Formula & Space group & Case & Theory & Remark & Work function [eV] & measured \\
\hline
Mo1 Nb1 W2 (110) surface & F$\bar{4}$3m & 4.5 Å thin film & HSE12 & - & 4.43 & - \\
Ag1 Cu2 Ni1 (100) surface & I4/mmm & 5.6 Å thin film & WC & - & 4.60 & - \\
RuB & Immm & (010) surface, 12.3 Å film & r2SCAN+SOC & - & 5.50 & - \\
B2 C1 Rh2 Y1 (100) surface & I4/mmm & 9.4 Å thin film & DFT (LDA) & - & 4.57 & - \\
In1 Pt1 Y2 & - & film with its surfaces parallel to the (110) planes, around 10 Å in thickness, indices relative to the ordered structure's axes & rev-vdW-DF2 & - & 3.60 & - \\
Ni6 Rh1 W1 (100) surface & I4/mmm & 9.1 Å thin film & DFT (LDA) & doubtful & 4.93 & - \\
In1 Se4 Sn3 (110) surface & P4/mmm & 11.8 Å thin film & DFT (r2SCAN) & - & 4.08 & - \\
MnP-type NiSi (001) surface & Pnma & 11.0 Å thin film & r2SCAN+rVV10 & - & 4.56 & NiSi (Pnma): work function 4.84 eV (approximate value) \\
Pd6Sn2Si & - & (10-10) film, about 12 Å thick (on the ordered crystal's own axes), with Ag for the outermost Pd & DFT (PBEsol) & - & 4.47 & - \\
Ag2Cu5 & I4/mmm & (100) surface, 6.9 Å film & MGGAC & - & 4.26 & - \\
Bi2 N1 Ti6 (0001) surface & P$\bar{3}$m1 & 4.8 Å thin film & hybrid DFT (HSE06) & - & 3.94 & - \\
Ba2 Ca1 O6 Re1 (100) surface & I4/m & 11.8 Å thin film & r2SCAN+SOC & - & 2.67 & - \\